Relaxed structures from a DFT study of C on Si's site near the interface of nitrided SiO2 on the polar faces of 4H-SiC

They can include metastable forms and reference structures, such as a clean host or a free molecule. Learned potentials proposed many of the starting structures, and made any amorphous part.

A periodic cell (C84H3N13O62Si121), relaxed in HSE06:
283
Lattice="11.0972 0 0 -0.4268 11.089 0 -0.4669 -0.38 26.8402" pbc="T T T"
C 8.002 0.692 0.574
C 2.04 2.06 0.74
C 3.297 7.3 0.723
C 0.203 7.95 0.746
C 6.344 6.514 0.773
C 10.131 2.908 0.861
C 1.216 5.056 0.905
N 8.387 8.778 0.925
N 10.561 10.962 0.933
N 5.018 1.378 0.958
N 7.102 3.604 1.003
N 4.199 4.285 1.004
N 5.456 9.575 0.96
N 2.474 10.25 0.979
N 9.254 5.811 1.05
Si 5.046 7.859 1.324
Si 7.158 10.018 1.329
Si 1.594 0.322 1.386
Si 9.729 1.088 1.376
Si 6.693 1.898 1.378
Si 3.769 2.589 1.391
Si 8.054 7.068 1.43
Si 1.995 8.555 1.364
Si 10.031 9.307 1.381
Si 4.165 10.761 1.408
Si 0.768 3.322 1.46
Si 8.781 4.121 1.47
Si 5.849 4.776 1.462
Si 2.951 5.519 1.454
Si -0.159 6.248 1.508
C 5.009 7.794 3.23
C 1.598 0.381 3.271
C 9.64 0.932 3.311
C 6.714 1.856 3.264
C 3.717 2.592 3.281
C 0.727 3.315 3.321
C 8.84 4.048 3.329
C 5.859 4.827 3.324
C 2.88 5.571 3.319
C 7.978 7.041 3.3
C 1.956 8.514 3.254
C 9.979 9.384 3.323
C 7.33 10.082 3.288
C 4.183 10.731 3.284
C -0.136 6.317 3.351
Si 6.337 0.141 3.909
Si 3.308 0.869 3.915
Si 0.285 1.56 3.912
Si 8.412 2.295 3.918
Si 5.431 3.089 3.917
Si 2.449 3.823 3.932
Si 10.541 4.564 3.945
Si 7.562 5.31 3.943
Si 4.592 6.07 3.926
Si 1.583 6.796 3.929
Si 9.657 7.582 3.937
Si 6.744 8.317 3.89
Si 3.704 9.015 3.886
Si 0.677 9.771 3.905
C 8.838 10.489 3.863
C 8.838 10.484 5.557
C 6.279 0.142 5.797
C 3.295 0.874 5.802
C 0.309 1.605 5.791
C 8.41 2.35 5.798
C 5.435 3.093 5.801
C 2.45 3.834 5.809
C 10.55 4.568 5.816
C 7.559 5.321 5.817
C 4.583 6.063 5.807
C 1.588 6.793 5.812
C 9.683 7.534 5.809
C 6.699 8.277 5.784
C 3.712 9.005 5.785
C 0.733 9.741 5.788
Si 9.688 1.091 6.346
Si 1.587 0.371 6.409
Si 6.709 1.86 6.428
Si 3.731 2.601 6.419
Si 0.739 3.333 6.413
Si 8.834 4.081 6.412
Si 5.854 4.822 6.43
Si 2.877 5.564 6.421
Si -0.129 6.305 6.415
Si 7.978 7.046 6.43
Si 4.997 7.784 6.422
Si 2.009 8.516 6.428
Si 10.105 9.272 6.363
Si 7.149 10.003 6.359
Si 4.146 10.73 6.418
C 9.688 1.086 8.239
C 1.589 0.365 8.283
C 6.707 1.863 8.311
C 3.736 2.604 8.294
C 0.738 3.335 8.291
C 8.828 4.086 8.28
C 5.849 4.821 8.315
C 2.88 5.563 8.297
C -0.134 6.31 8.287
C 7.981 7.042 8.316
C 4.995 7.778 8.31
C 2.006 8.513 8.322
C 10.109 9.271 8.273
C 7.145 9.998 8.269
C 4.144 10.727 8.311
Si 10.092 2.827 8.847
Si -0.117 -0.107 8.92
Si 7.991 0.626 8.919
Si 4.999 1.366 8.939
Si 2.038 2.078 8.886
Si 7.132 3.592 8.936
Si 4.145 4.328 8.95
Si 1.164 5.097 8.887
Si 9.269 5.802 8.931
Si 6.273 6.546 8.944
Si 0.286 8.028 8.934
Si 8.415 8.774 8.925
Si 5.431 9.497 8.929
Si 3.288 7.281 8.955
Si 2.433 10.235 8.954
C 2.048 2.067 10.744
C 10.085 2.828 10.698
C 1.166 5.109 10.746
C -0.108 -0.098 10.826
C 7.99 0.632 10.817
C 4.993 1.366 10.83
C 7.139 3.598 10.827
C 9.273 5.799 10.829
C 6.276 6.545 10.837
C 0.276 8.021 10.845
C 8.416 8.78 10.82
C 5.42 9.485 10.832
C 4.148 4.329 10.855
C 3.28 7.271 10.859
C 2.425 10.229 10.861
Si 0.731 3.333 11.132
Si 9.71 1.141 11.424
Si 6.702 1.872 11.432
Si 8.868 4.06 11.428
Si 7.992 7.049 11.427
Si 7.122 10 11.443
Si 1.59 0.395 11.495
Si 3.705 2.601 11.458
Si 5.866 4.822 11.476
Si 2.845 5.541 11.487
Si -0.121 6.278 11.48
Si 4.987 7.753 11.485
Si 1.983 8.495 11.478
Si 10.117 9.282 11.465
Si 4.143 10.725 11.453
C 0.732 3.329 12.855
C 9.727 1.171 13.322
C 6.684 1.885 13.3
C 8.904 4.049 13.345
C 8.001 7.061 13.29
C 7.11 10.01 13.328
C 4.137 10.71 13.342
C 3.688 2.613 13.364
C 5.907 4.832 13.388
C 2.824 5.502 13.423
C -0.129 6.253 13.433
C 4.968 7.722 13.406
C 1.965 8.483 13.363
C 10.112 9.314 13.375
C 1.591 0.417 13.482
Si 6.255 0.162 13.935
Si 0.358 1.84 13.879
Si 8.408 2.357 13.913
Si 2.209 3.735 13.873
Si -0.374 4.382 13.884
Si 7.668 5.333 13.913
Si 9.678 7.585 13.948
Si 3.682 8.981 13.919
Si 8.802 10.555 13.933
Si 3.335 0.889 13.995
Si 5.422 3.128 13.982
Si 4.552 5.96 14.049
Si 6.7 8.265 13.957
Si 1.565 6.732 14.078
Si 0.718 9.743 14.058
C 0.732 3.299 15.169
H 6.715 8.263 15.437
O 7.968 5.457 15.524
O 3.483 8.938 15.541
O 3.643 0.97 15.617
O 8.391 2.191 15.552
O 8.549 10.741 15.567
N 6.301 0.415 15.677
N 5.375 3.105 15.744
O 4.55 5.672 15.688
N 9.51 7.781 15.661
N 0.737 9.429 15.803
N 1.629 6.796 15.858
Si 7.921 0.757 16.178
Si 5.057 1.468 16.28
H 0.716 3.271 16.256
Si 2.128 8.439 16.279
Si 8.995 6.325 16.423
Si 5.017 4.495 16.728
O 10.363 5.45 16.697
Si -0.615 8.781 16.688
Si 0.611 6.263 17.179
O 6.13 5.18 17.701
O 8.226 6.773 17.741
O 0.03 7.691 17.715
O 7.914 0.869 17.758
O 3.936 3.931 17.839
O 2.582 8.436 17.807
O 9.79 9.705 17.82
O 4.905 1.516 17.896
Si 6.883 6.349 18.518
O 1.15 5.666 18.613
Si 4.001 2.582 18.749
O 5.966 7.673 18.697
O 0.277 0.669 18.831
O 2.516 1.988 18.947
Si 10.017 10.481 19.214
Si 7.622 0.377 19.258
Si 2.463 8.86 19.344
O 6.027 10.337 19.304
O 2.065 10.425 19.367
Si 1.722 0.747 19.562
Si 5.534 8.84 19.734
O 8.997 -0.261 19.766
O 7.444 5.808 19.925
Si 0.674 6.386 20.03
O 3.944 8.779 19.971
O 7.415 1.717 20.13
O 10.135 6.213 20.119
O 1.427 7.844 20.08
O 4.614 2.77 20.224
O -0.375 9.837 20.565
Si 8.804 5.505 20.747
O 8.923 3.876 20.843
O 6.212 8.469 21.143
O 1.429 0.882 21.162
Si 7.914 2.698 21.328
O 1.163 5.691 21.416
Si 5.127 2.606 21.744
Si 0.215 10.703 21.829
O 6.544 3.382 21.877
O 5.452 1.076 22.186
O 8.568 6.092 22.225
O 7.629 10.41 22.163
O 8.631 1.835 22.498
Si 6.625 9.204 22.503
O 10.534 0.084 22.771
O 3.996 3.12 22.76
O 1.263 9.941 22.803
Si 8.975 0.335 23.005
Si 1.279 5.782 23.021
O 5.348 9.815 23.273
O 7.357 8.141 23.426
O 1.839 4.365 23.522
Si 7.732 6.587 23.493
O 2.328 6.918 23.479
Si 5.301 0.235 23.56
O 6.388 5.706 23.687
O -0.092 6.102 23.805
O 3.741 0.214 23.891
Si 3.186 3.665 24.035
Si 2.039 10.37 24.166
O 8.629 0.015 24.571
O 4.576 7.323 24.703
O 6.154 0.858 24.809
O 4.187 4.692 24.782
Si 5.285 5.87 24.844
O 8.628 6.509 24.814
Si 2.982 7.53 24.812
O 2.555 9.062 24.934
O 1.52 0.148 25.138
O 2.647 2.549 25.075
Si 10.11 6.041 25.152
O -0.045 2.171 25.254
O 8.284 2.352 25.39
Si 7.617 0.851 25.537
O 9.97 4.462 25.539
Si 1.436 1.663 25.703
Si 9.738 2.896 25.878
O 6.099 5.874 26.232
O 2.533 6.734 26.16
O -0.353 7.161 26.186
H 0.782 4.681 26.656

A periodic cell (C84H3N13O62Si121, charge -1, net moment 1 μB), relaxed in HSE06:
283
Lattice="11.0972 0 0 -0.4268 11.089 0 -0.4669 -0.38 26.8402" pbc="T T T"
C 7.993 0.699 0.528
C 2.038 2.061 0.731
C 3.295 7.293 0.722
C 0.209 7.943 0.69
C 10.132 2.925 0.815
C 6.337 6.513 0.771
N 5.013 1.375 0.947
C 1.212 5.056 0.899
N 8.38 8.759 0.856
N 5.424 9.564 0.894
N 10.573 10.967 0.865
N 7.099 3.603 0.991
N 4.196 4.284 0.999
N 9.251 5.809 1.031
N 2.468 10.247 0.965
Si 9.736 1.096 1.305
Si 5.038 7.859 1.32
Si 10.032 9.303 1.294
Si 7.139 10.002 1.253
Si 1.587 0.318 1.371
Si 6.692 1.894 1.368
Si 3.767 2.586 1.39
Si 8.052 7.07 1.414
Si 1.988 8.553 1.355
Si 4.159 10.753 1.393
Si 0.761 3.322 1.451
Si 8.782 4.119 1.458
Si 5.847 4.773 1.46
Si 2.946 5.516 1.453
Si -0.164 6.255 1.494
C 9.642 0.93 3.199
C 5.012 7.8 3.225
C 1.948 8.516 3.247
C 9.974 9.388 3.209
C 7.33 10.079 3.166
C 1.59 0.378 3.259
C 6.718 1.849 3.255
C 3.716 2.588 3.278
C 0.717 3.309 3.312
C 8.841 4.039 3.318
C 5.859 4.825 3.321
C 2.877 5.569 3.317
C -0.143 6.329 3.339
C 7.979 7.046 3.288
C 8.841 10.488 3.334
C 4.19 10.725 3.272
Si 6.362 0.125 3.896
Si 3.306 0.86 3.908
Si 0.261 1.543 3.902
Si 8.425 2.269 3.907
Si 5.435 3.082 3.914
Si 2.442 3.817 3.928
Si 10.537 4.568 3.937
Si 7.567 5.31 3.937
Si 4.593 6.073 3.923
Si 1.576 6.8 3.924
Si 9.652 7.613 3.925
Si 6.757 8.338 3.88
Si 3.7 9.016 3.881
Si 0.647 9.771 3.891
C 6.29 0.129 5.795
C 3.292 0.867 5.799
C 0.293 1.597 5.791
C 8.42 2.336 5.797
C 5.437 3.088 5.801
C 2.446 3.83 5.808
C 10.55 4.57 5.812
C 7.562 5.321 5.814
C 4.583 6.063 5.806
C 1.585 6.792 5.81
C 9.684 7.547 5.807
C 6.702 8.287 5.785
C 3.707 9.002 5.784
C 0.714 9.736 5.786
C 8.834 10.474 5.903
Si 1.574 0.364 6.402
Si 9.68 1.058 6.41
Si 6.718 1.847 6.42
Si 3.73 2.595 6.413
Si 0.729 3.323 6.408
Si 8.835 4.07 6.407
Si 5.856 4.821 6.424
Si 2.875 5.563 6.416
Si -0.136 6.312 6.411
Si 7.981 7.056 6.422
Si 5.003 7.79 6.418
Si 1.997 8.519 6.423
Si 10.082 9.289 6.428
Si 7.176 10.007 6.423
Si 4.153 10.726 6.413
C 1.584 0.363 8.287
C 9.695 1.119 8.307
C 6.708 1.86 8.315
C 3.734 2.601 8.295
C 0.736 3.336 8.296
C 8.829 4.088 8.285
C 5.849 4.82 8.316
C 2.879 5.561 8.297
C -0.133 6.309 8.293
C 7.982 7.046 8.32
C 4.992 7.777 8.316
C 2.006 8.51 8.327
C 10.132 9.248 8.341
C 7.11 9.988 8.337
C 4.139 10.724 8.317
Si -0.121 -0.108 8.939
Si 7.992 0.623 8.938
Si 5 1.363 8.937
Si 2.034 2.076 8.884
Si 10.093 2.838 8.875
Si 7.134 3.59 8.934
Si 4.145 4.326 8.945
Si 1.163 5.095 8.885
Si 9.268 5.806 8.93
Si 6.274 6.548 8.942
Si 8.414 8.778 8.944
Si 3.289 7.28 8.952
Si 0.293 8.02 8.961
Si 5.419 9.494 8.956
Si 2.429 10.235 8.952
C 2.046 2.067 10.749
C 10.086 2.843 10.726
C -0.107 -0.095 10.85
C 7.988 0.635 10.841
C 4.992 1.365 10.837
C 7.139 3.598 10.833
C 1.167 5.108 10.751
C 9.272 5.803 10.837
C 6.275 6.546 10.843
C 8.414 8.779 10.844
C 4.148 4.328 10.857
C 3.28 7.269 10.864
C 0.284 8.013 10.873
C 5.407 9.482 10.86
C 2.422 10.228 10.87
Si 0.733 3.336 11.142
Si 9.71 1.147 11.434
Si 6.701 1.873 11.438
Si 8.867 4.067 11.437
Si 7.991 7.05 11.434
Si 1.589 0.395 11.5
Si 3.705 2.6 11.457
Si 5.866 4.823 11.474
Si 2.845 5.54 11.485
Si -0.119 6.275 11.487
Si 4.984 7.751 11.493
Si 1.986 8.493 11.487
Si 10.119 9.281 11.474
Si 7.117 10 11.452
Si 4.137 10.725 11.462
C 0.737 3.33 12.868
C 9.728 1.174 13.338
C 6.683 1.887 13.31
C 7.999 7.06 13.302
C 7.108 10.011 13.343
C 3.688 2.614 13.37
C 8.903 4.052 13.358
C 5.906 4.833 13.393
C 2.825 5.502 13.428
C -0.129 6.25 13.444
C 4.968 7.721 13.418
C 1.968 8.485 13.376
C 10.112 9.314 13.389
C 4.134 10.714 13.356
C 1.592 0.419 13.495
Si 6.254 0.163 13.94
Si 0.359 1.842 13.889
Si 8.407 2.36 13.92
Si 2.212 3.736 13.882
Si -0.372 4.382 13.892
Si 7.665 5.333 13.92
Si 3.684 8.983 13.928
Si 8.802 10.557 13.941
Si 3.334 0.891 14.003
Si 5.421 3.129 13.984
Si 9.678 7.584 13.952
Si 6.699 8.265 13.966
Si 4.552 5.962 14.05
Si 1.565 6.731 14.078
Si 0.718 9.745 14.064
C 0.735 3.302 15.181
H 6.713 8.258 15.447
O 7.959 5.458 15.536
O 3.639 0.976 15.629
O 8.386 2.195 15.562
O 3.487 8.939 15.553
O 8.548 10.742 15.578
N 6.298 0.416 15.685
N 5.374 3.108 15.749
O 4.549 5.677 15.694
N 9.511 7.779 15.668
N 0.739 9.429 15.813
N 1.628 6.795 15.862
Si 7.919 0.759 16.18
Si 5.057 1.472 16.284
H 0.717 3.274 16.269
Si 2.129 8.437 16.28
Si 8.99 6.327 16.426
Si 5.013 4.497 16.727
O 10.357 5.45 16.708
Si -0.614 8.778 16.691
Si 0.608 6.264 17.177
O 6.122 5.178 17.709
O 8.219 6.778 17.744
O 0.029 7.689 17.723
O 7.913 0.871 17.76
O 3.925 3.935 17.835
O 2.583 8.43 17.811
O 9.788 9.702 17.823
O 4.904 1.522 17.901
Si 6.877 6.35 18.517
O 1.153 5.664 18.608
Si 3.996 2.588 18.745
O 5.957 7.672 18.696
O 0.273 0.671 18.83
O 2.512 1.989 18.947
Si 10.014 10.482 19.212
Si 7.619 0.378 19.256
Si 2.459 8.86 19.343
O 6.025 10.337 19.303
O 2.06 10.425 19.362
Si 1.718 0.748 19.56
Si 5.529 8.841 19.733
O 8.995 -0.257 19.766
O 7.442 5.812 19.924
Si 0.679 6.383 20.024
O 3.939 8.785 19.974
O 7.408 1.721 20.123
O 10.14 6.21 20.122
O 1.425 7.845 20.081
O 4.608 2.789 20.217
O -0.377 9.837 20.56
Si 8.803 5.508 20.745
O 8.919 3.879 20.834
O 6.208 8.467 21.14
O 1.425 0.881 21.159
Si 7.91 2.7 21.32
O 1.189 5.677 21.394
Si 5.122 2.609 21.735
Si 0.212 10.701 21.827
O 6.54 3.382 21.872
O 7.628 10.407 22.148
O 5.442 1.073 22.154
O 8.563 6.097 22.218
O 8.633 1.832 22.479
Si 6.622 9.205 22.498
O 10.529 0.081 22.764
O 3.993 3.116 22.752
O 1.26 9.936 22.795
Si 8.969 0.333 22.995
Si 1.287 5.779 23.001
O 5.347 9.823 23.261
O 7.351 8.142 23.42
Si 5.296 0.244 23.539
O 1.842 4.364 23.512
Si 7.734 6.589 23.493
O 2.325 6.919 23.469
O 6.399 5.698 23.686
O -0.102 6.1 23.744
O 3.735 0.215 23.864
Si 3.186 3.662 24.032
Si 2.04 10.369 24.158
O 8.612 0.016 24.553
O 4.58 7.318 24.658
O 6.149 0.887 24.771
O 4.192 4.687 24.768
Si 5.287 5.869 24.837
O 8.644 6.526 24.802
Si 2.988 7.528 24.803
O 2.563 9.061 24.917
O 1.522 0.149 25.123
O 2.648 2.543 25.064
Si 10.129 6.041 25.113
O -0.04 2.17 25.226
O 8.29 2.363 25.347
Si 7.607 0.871 25.517
O 9.983 4.465 25.482
Si 1.433 1.662 25.7
Si 9.744 2.907 25.847
O 2.559 6.729 26.15
O -0.29 7.133 26.132
O 6.09 5.883 26.224
H 0.78 4.683 26.65

A periodic cell (C84H3N13O62Si121, charge -2), relaxed in HSE06:
283
Lattice="11.0972 0 0 -0.4268 11.089 0 -0.4669 -0.38 26.8402" pbc="T T T"
C 7.98 0.707 0.518
C 2.046 2.067 0.734
C 3.293 7.294 0.731
C 0.189 7.961 0.7
C 10.129 2.912 0.812
C 6.328 6.506 0.78
N 8.366 8.716 0.834
N 10.615 10.977 0.842
C 1.209 5.056 0.905
N 5.425 9.559 0.881
N 5.013 1.373 0.951
N 7.099 3.601 0.996
N 4.197 4.282 1.003
N 9.251 5.799 1.032
N 2.475 10.245 0.967
Si 9.725 1.028 1.329
Si 5.04 7.869 1.323
Si 9.974 9.357 1.329
Si 7.18 10.003 1.27
Si 1.594 0.317 1.367
Si 6.695 1.889 1.366
Si 3.77 2.584 1.394
Si 8.051 7.061 1.408
Si 1.973 8.555 1.356
Si 4.17 10.74 1.391
Si 0.75 3.318 1.451
Si 8.792 4.106 1.459
Si 5.848 4.77 1.464
Si 2.943 5.516 1.456
Si -0.168 6.268 1.494
C 8.848 10.489 3.006
C 9.653 0.956 3.196
C 5.015 7.798 3.23
C 9.996 9.367 3.209
C 7.307 10.067 3.154
C 1.592 0.375 3.262
C 6.724 1.844 3.259
C 3.72 2.585 3.284
C 0.72 3.306 3.316
C 8.843 4.036 3.323
C 5.862 4.822 3.326
C 2.88 5.567 3.322
C -0.142 6.325 3.344
C 7.982 7.045 3.291
C 1.953 8.514 3.252
C 4.194 10.723 3.276
Si 6.374 0.113 3.892
Si 3.307 0.854 3.906
Si 0.254 1.536 3.899
Si 8.438 2.258 3.905
Si 5.441 3.076 3.915
Si 2.443 3.813 3.926
Si 10.539 4.565 3.935
Si 7.573 5.31 3.935
Si 4.597 6.073 3.922
Si 1.576 6.8 3.922
Si 9.657 7.622 3.922
Si 6.765 8.347 3.877
Si 3.704 9.013 3.879
Si 0.64 9.766 3.888
C 6.292 0.126 5.8
C 3.296 0.864 5.803
C 0.297 1.594 5.798
C 8.422 2.333 5.804
C 5.44 3.085 5.806
C 2.448 3.827 5.812
C 10.552 4.567 5.817
C 7.565 5.318 5.819
C 4.585 6.061 5.81
C 1.587 6.79 5.814
C 9.687 7.543 5.814
C 6.704 8.284 5.791
C 3.71 8.999 5.789
C 0.718 9.734 5.792
C 8.836 10.47 5.935
Si 1.575 0.361 6.4
Si 9.681 1.049 6.408
Si 6.722 1.843 6.419
Si 3.732 2.591 6.411
Si 0.73 3.318 6.407
Si 8.837 4.065 6.405
Si 5.859 4.818 6.421
Si 2.876 5.561 6.413
Si -0.136 6.31 6.409
Si 7.984 7.055 6.42
Si 5.008 7.789 6.416
Si 1.999 8.519 6.421
Si 10.079 9.29 6.424
Si 7.185 10.006 6.421
Si 4.158 10.724 6.411
C 1.586 0.36 8.292
C 9.699 1.121 8.317
C 6.71 1.857 8.32
C 3.736 2.599 8.299
C 0.739 3.334 8.302
C 8.831 4.087 8.29
C 5.852 4.818 8.319
C 2.881 5.559 8.301
C -0.13 6.306 8.298
C 7.984 7.043 8.326
C 4.994 7.775 8.321
C 2.008 8.507 8.332
C 7.108 9.985 8.347
C 4.141 10.722 8.322
C 10.138 9.243 8.35
Si -0.121 -0.11 8.937
Si 7.995 0.62 8.937
Si 5.002 1.36 8.936
Si 2.035 2.073 8.884
Si 10.095 2.836 8.877
Si 7.136 3.587 8.932
Si 4.147 4.323 8.943
Si 1.165 5.092 8.884
Si 9.27 5.804 8.928
Si 6.276 6.547 8.941
Si 8.417 8.777 8.942
Si 3.291 7.278 8.951
Si 0.295 8.018 8.962
Si 5.421 9.492 8.958
Si 2.43 10.232 8.951
C 10.088 2.843 10.733
C 7.989 0.634 10.846
C 4.994 1.363 10.841
C 2.048 2.066 10.753
C 7.141 3.597 10.837
C 1.169 5.106 10.755
C 9.274 5.802 10.841
C 6.277 6.544 10.847
C 8.416 8.777 10.849
C -0.106 -0.097 10.855
C 4.149 4.326 10.861
C 3.282 7.267 10.869
C 0.287 8.01 10.88
C 5.407 9.479 10.867
C 2.423 10.226 10.874
Si 0.735 3.334 11.142
Si 9.711 1.145 11.433
Si 6.702 1.871 11.437
Si 8.868 4.066 11.436
Si 7.993 7.049 11.434
Si 1.59 0.393 11.499
Si 3.706 2.598 11.457
Si 5.868 4.821 11.473
Si 2.846 5.539 11.485
Si -0.117 6.273 11.487
Si 4.986 7.749 11.493
Si 1.988 8.491 11.488
Si 10.121 9.279 11.472
Si 7.119 9.998 11.451
Si 4.138 10.723 11.462
C 0.74 3.328 12.87
C 9.729 1.172 13.341
C 6.684 1.885 13.313
C 8.001 7.058 13.306
C 7.109 10.009 13.346
C 3.69 2.613 13.374
C 8.905 4.051 13.362
C 5.908 4.832 13.397
C 2.826 5.501 13.432
C -0.127 6.248 13.449
C 4.969 7.719 13.422
C 1.97 8.483 13.382
C 10.114 9.312 13.392
C 4.135 10.712 13.36
C 1.593 0.418 13.499
Si 6.255 0.162 13.94
Si 0.36 1.84 13.89
Si 8.409 2.358 13.921
Si 2.213 3.735 13.883
Si -0.371 4.38 13.893
Si 7.667 5.332 13.921
Si 3.686 8.982 13.93
Si 8.804 10.555 13.941
Si 3.334 0.89 14.004
Si 5.423 3.128 13.984
Si 9.68 7.582 13.952
Si 6.701 8.264 13.967
Si 4.553 5.961 14.051
Si 1.567 6.73 14.08
Si 0.719 9.745 14.064
C 0.736 3.3 15.183
H 6.716 8.258 15.448
O 7.96 5.456 15.54
O 3.639 0.976 15.632
O 8.387 2.194 15.564
O 3.489 8.938 15.558
O 8.549 10.741 15.581
N 6.298 0.415 15.688
O 4.55 5.677 15.698
N 9.513 7.777 15.671
N 5.376 3.107 15.752
N 0.739 9.43 15.817
N 1.629 6.796 15.868
Si 7.92 0.758 16.179
Si 5.057 1.471 16.284
H 0.719 3.273 16.271
Si 2.129 8.438 16.282
Si 8.991 6.326 16.427
Si 5.013 4.496 16.726
O 10.357 5.45 16.717
Si -0.613 8.778 16.692
Si 0.608 6.265 17.181
O 6.121 5.177 17.712
O 8.217 6.78 17.744
O 0.028 7.69 17.727
O 7.913 0.87 17.76
O 3.924 3.935 17.835
O 2.579 8.437 17.814
O 9.787 9.7 17.825
O 4.904 1.521 17.903
Si 6.877 6.35 18.518
O 1.154 5.666 18.613
Si 3.996 2.588 18.746
O 5.956 7.673 18.697
O 0.277 0.669 18.824
O 2.512 1.989 18.948
Si 10.015 10.482 19.213
Si 7.619 0.381 19.257
Si 2.46 8.862 19.348
O 6.027 10.336 19.302
O 2.066 10.429 19.372
Si 1.718 0.749 19.564
Si 5.532 8.841 19.737
O 8.997 -0.252 19.764
O 7.443 5.811 19.923
Si 0.678 6.384 20.031
O 3.941 8.784 19.974
O 7.408 1.726 20.118
O 10.138 6.211 20.122
O 1.424 7.847 20.082
O 4.609 2.793 20.215
O -0.376 9.841 20.56
O 8.917 3.88 20.834
Si 8.801 5.509 20.75
O 6.212 8.468 21.14
O 1.415 0.888 21.159
Si 7.907 2.701 21.322
O 1.187 5.681 21.398
Si 5.119 2.61 21.737
Si 0.208 10.705 21.833
O 6.537 3.385 21.868
O 5.442 1.073 22.145
O 7.63 10.406 22.144
O 8.557 6.102 22.217
O 8.631 1.83 22.473
Si 6.624 9.206 22.503
O 3.986 3.115 22.746
O 10.522 0.082 22.764
O 1.26 9.941 22.791
Si 8.962 0.334 23.005
Si 1.281 5.781 23.011
O 5.346 9.827 23.254
O 7.352 8.141 23.42
Si 5.297 0.249 23.537
O 1.84 4.364 23.507
Si 7.733 6.587 23.502
O 2.317 6.922 23.472
O 6.399 5.695 23.686
O -0.112 6.1 23.74
O 3.734 0.219 23.846
Si 3.182 3.66 24.033
Si 2.042 10.374 24.159
O 8.596 0.014 24.553
O 4.579 7.315 24.631
O 6.149 0.901 24.756
O 4.191 4.686 24.757
Si 5.284 5.869 24.838
O 8.644 6.524 24.804
Si 2.991 7.529 24.806
O 2.571 9.065 24.906
O 1.524 0.154 25.116
O 2.647 2.539 25.058
Si 10.13 6.04 25.125
O -0.037 2.171 25.222
O 8.295 2.364 25.332
Si 7.602 0.88 25.531
O 9.985 4.46 25.469
Si 1.431 1.663 25.71
Si 9.745 2.904 25.859
O -0.286 7.127 26.133
O 6.076 5.886 26.225
O 2.574 6.731 26.15
H 0.777 4.683 26.656
